Computed values

According to LAK on r2SCAN geometries, an O atom (bonded to 1 In, 1 Ga and 1 Zn; 3.17 Å from the defect) at an O vacancy holding one H (charge -1; as H on metal; the missing O was bonded to 3 In; nearest metals In at 1.9 Å, In at 1.9 Å, In at 2.0 Å, Zn at 2.9 Å and Ga at 3.5 Å) in a-InGaZnO4 (cooling rate 3 K/ps) (remark: such values missed their lab check; a learned potential made the glass; metals trap two of the electrons, and in HSE06 such forms are almost never as stable as charge +1; includes a lasting rearrangement of the glass) has a ¹⁷O NMR quadrupolar coupling parameter C_Q of 3.70 MHz.
According to r2SCAN+rVV10, the band of the symmetric C-H stretch of CH3 bonded to C (one mode per cell) at the reacting site after the step O-H* + Si(nPr)Cl3 → O-Si(nPr)Cl2* + HCl on amorphous SiO2 surface model (OH coverage = 4.1 nm⁻²) (simulation cell of 1.5 nm²) (remark: one small patch, and a learned potential made the glass; the product may have lower forms) has an average bond length for the stretching mode of 1.093 angstrom and an axial component of the bond's Cartesian interatomic force constant of 29.8 eV/Å².